First-principles data

| Formula | Case | Method | Remark | Stable charge with the Fermi level at the VBM of GaN [e] | Stable charge with the Fermi level at the CBM of GaN [e] |
|---|---|---|---|---|---|
| an O vacancy near the interface of SiO2 on the polar faces of GaN | 2.7 Å into the amorphous SiO2 from interface 2, the N face, (000-1), of GaN against SiO2, at a site bonded to 2 Si | TASK | one site in one model; shallow levels aren't counted | 2 | 0.00 |